| formula | space group | system | functional | remark | result |
|---|---|---|---|---|---|
| orthorhombic Hf₀.₅Zr₀.₅O₂(100) film on an amorphous SiO₂ substrate | - | Zr atom (bonded to 6 O at 2.04 to 2.26 Å; 2.3 Å from the defect's centre; 4.0 Å into the orthorhombic Hf0.5Zr0.5O2 from the interface) at an O vacancy (charge +2; 4.5 Å into the orthorhombic Hf0.5Zr0.5O2 from the interface) in a stack | PBEsol ΔSCF on HSE06 geometries | atoms' shifts narrowly missed their lab check; one small model of the interface; the alloy is an ordered stand-in | Zr 3d BE shift with respect to the mean line of pristine o-Hf₀.₅Zr₀.₅O₂ 0.36 eV; initial-state part of the Zr 3d shift relative to the mean line inside the orthorhombic Hf₀.₅Zr₀.₅O₂ without the defect 0.39 eV; Zr 3d ΔBE, final-state part (ref. mean line inside defect-free o-Hf₀.₅Zr₀.₅O₂) -0.03 eV |
| monoclinic ZrO2 | P21/c | Os on Zr's site, charge -2, atom: Zr with 7 O at 2.03 to 2.45 Å and 1 Os at 2.79 Å, 2.8 Å from the defect | PBEsol ΔSCF on r²SCAN geometries | such values missed their lab check, which had only other elements | Zr 3d BE shift vs. pristine crystal -1.07 eV |